First-principles data

* BaPdS2 in No. 63: r2SCAN+rVV10 elastic shear modulus 22 GPa, Young modulus 58 GPa
* Y2ScS3 in P-3m1: r2SCAN+rVV10 calculated Eg 0.0 eV
* Gd2HgS4 in No. 227: r2SCAN meta-GGA (remark: the magnetic order is undecided) net spin moment 0.0 μ_B/atom
* Tm3MgIr4(01-18) surface in No. 166: r2SCAN meta-GGA surface energy σ 1.8 J m-2
* K2Cu3Ge4SiO14 in No. 2, temperature: 300, grain: 20: r2SCAN+U four-phonon scattering fraction for heat-carrying modes at 300 K from the Boltzmann transport equation with r2SCAN+U 18.4 %, MFP above which phonons contribute half of κL at 300 K from the Boltzmann transport equation with r²SCAN+U 16.0 nm
* Ti3O2(10-11) surface in No. 167: r2SCAN meta-GGA surface energy σ 1.9 J m-2
* ZnHPO4·H2O(001) surface in No. 2: r2SCAN+rVV10 surface energy σ 0.4 J m-2
* BeGeP2 in No. 122: r2SCAN meta-GGA lattice contribution to the thermal conductivity along a at 300 K (Boltzmann transport, r2SCAN functional) 66.55 W/(m·K), phonon thermal conductivity along b at 300 K from r²SCAN Boltzmann transport calculations 66.55 W/(m·K), c-axis lattice thermal conductivity at 300 K from the Boltzmann transport equation with r2SCAN 70.09 W/(m·K), phonon MFP at 50% of cumulative κL at 300 K from the Boltzmann transport equation with r2SCAN 521.5 nm, direction-averaged phonon thermal conductivity of the isotopically pure crystal at 300 K from the Boltzmann transport equation with r2SCAN 80.90 W/(m·K), four-phonon contribution to the total scattering rate of heat-carrying phonons at 300 K (BTE, r2SCAN) 5.2 %
* Mg2Ge3O8 in P4332, element: O: harmonic phonons in HSE06 (as a correction to r2SCAN's) minimum Γ-point optical mode frequency with the HSE06 hybrid functional (imaginary modes negative) 123 1/cm, ω_max(Γ) (HSE06, no LO-TO splitting) 789 1/cm, HSE06-calculated lowest vibrational frequency among modes that double the unit cell (negative for an unstable mode) 70 1/cm, largest imaginary phonon frequency (HSE06, given as negative, 0 if none) 0 1/cm, maximum phonon frequency (HSE06) 804 1/cm, HSE06 mean phonon frequency ⟨ω⟩ 434 1/cm
* pilsenite (Bi4Te3) in R-3m: r2SCAN+rVV10 bulk modulus 37 GPa
* Nb2SnC MAX phase in P63/mmc: isotropic Eliashberg theory in r2SCAN isotropic Migdal–Eliashberg critical temperature 1.1 K [experiment: superconducting temperature = 7.8 K]
* PtGaGe in Pnma: r2SCAN meta-GGA volume per atom 17 Å³ per atom
* Sn3S in No. 25: r2SCAN+rVV10 formation enthalpy -0.2 eV per atom
* wurtzite CdO: HSE06 hybrid DFT maximum directional lattice thermal conductivity κ_lat at T = 300 K (BTE with HSE06 force constants) 24.52 W/(m·K)
* Li2Ga7 in Cm, (021) surface: r2SCAN meta-GGA (remark: may be polar) surface energy σ 0.9 J m-2
* CdClF in No. 129: r2SCAN+rVV10 volume per atom 16 Å³ per atom